Simulation summary

DFT (r2SCAN) predicts that Cd5HgS5Se (space group Pm) has a formation energy per atom of -0.69 eV per atom.
DFT (PBEsol) predicts that As2Li9Sb (space group Immm) has a formation energy per atom of -0.68 eV per atom.
DFT (r2SCAN) gives Al7Nb5Ta (space group R3m) a formation energy per atom of -0.38 eV per atom.
DFT (PBEsol) predicts that Ra2SrPtO6 (space group Fm-3m) has a formation energy per atom of -1.94 eV per atom.
hybrid DFT (HSE06) gives In2AlAs2Sb (space group I-4m2) a formation energy per atom of -0.35 eV per atom.
DFT (PBEsol) predicts that Co2Ge4Ni2Ti3Zr (space group Pm) has a formation energy per atom of -0.73 eV per atom.
LAK gives Ca2Pb4S3Se3 (space group Pmmm) a formation energy per atom of -1.25 eV per atom.
SevenNet-l3i5 (machine-learned potential) predicts that C2FeSc2 (space group C2/m) has a formation energy per atom of -0.47 eV per atom.
DFT (r2SCAN) gives CsRbCuAuCl6 (space group I-4m2) a formation energy per atom of -1.31 eV per atom.
DFT (PBEsol) predicts that As4Fe (space group C2/m) has a formation energy per atom of -0.15 eV per atom.
MS-B86bl gives AlCu6La2 (space group P-3m1) (remark: doubtful: it includes the strain energy of another functional's geometry) a formation energy per atom of -0.16 eV per atom.
MACE-MPA-0 (machine-learned potential) gives NiRuSi (space group Pnma) a formation energy per atom of -0.54 eV per atom.
DFT-LDA predicts that Al2B2BaO7 (space group R32) (remark: doubtful: it includes the strain energy of another functional's geometry) has a formation energy per atom of -3.14 eV per atom.
DFT-LDA predicts that BiGe2HfO8 (space group I-4m2) (remark: doubtful: it includes the strain energy of another functional's geometry) has a formation energy per atom of -2.18 eV per atom.
optB88-vdW predicts that Sn5Si4Ge (space group Cm) (remark: doubtful: it includes the strain energy of another functional's geometry) has a formation energy per atom of 0.15 eV per atom.
DFT-LDA gives RhAg7 (space group Fm-3m) a formation energy per atom of 0.10 eV per atom.
optB88-vdW predicts that Ge2Pd6Sb (space group P-62m) (remark: doubtful: it includes the strain energy of another functional's geometry) has a formation energy per atom of -0.33 eV per atom.
r2SCAN+SOC gives Cd3MgSTe3 (space group R3m) (remark: doubtful: it includes the strain energy of another functional's geometry) a formation energy per atom of -0.71 eV per atom.
hybrid DFT (HSE06) gives V5Al (space group Cmmm) a formation energy per atom of -0.17 eV per atom.
PET-MAD-S 1.6 (machine-learned potential) predicts that Cl5FPb2 (space group I4mm) has a formation energy per atom of -1.18 eV per atom.
MACE-MPA-0 (machine-learned potential) gives BRh6Sc2 (space group Fm-3m) a formation energy per atom of -0.78 eV per atom.
optB88-vdW gives AuI6Tl (space group C2/m) (remark: doubtful: it includes the strain energy of another functional's geometry) a formation energy per atom of -0.52 eV per atom.
DFT (r2SCAN) gives H2PdRb2 (space group I4/mmm) a formation energy per atom of -0.29 eV per atom.
rev-vdW-DF2 gives Cu2IrSc4Zn (space group R-3m) (remark: doubtful: it includes the strain energy of another functional's geometry) a formation energy per atom of -0.55 eV per atom.
BLYP predicts that In4PdSr (space group Cmcm) (remark: doubtful: it includes the strain energy of another functional's geometry) has a formation energy per atom of -0.39 eV per atom.
DFT (PBEsol) gives As2KNaRb4 (space group P-6m2) a formation energy per atom of -0.30 eV per atom.
hybrid DFT (HSE06) predicts that Ge3Pb4SiSr4 (space group Pm) (remark: doubtful: it includes the strain energy of another functional's geometry) has a formation energy per atom of -0.32 eV per atom.
DFT-LDA gives a 2D sheet of AsClSe (space group P63mc) (1L nanosheet) a formation energy per atom of -0.43 eV per atom.
MACE-MPA-0 (machine-learned potential) predicts that Ca2MgRh3 (space group P63/mmc) has a formation energy per atom of -0.45 eV per atom.
DFT (PBEsol) gives As2Cs3Na2Rb (space group P3m1) a formation energy per atom of -0.34 eV per atom.
hybrid DFT (HSE06) predicts that BaNb2O6 (space group Pbam) has a formation energy per atom of -2.96 eV per atom.
DFT (r2SCAN) predicts that As4Cu4Ge3SiZr4 (space group I-42m) has a formation energy per atom of -0.67 eV per atom.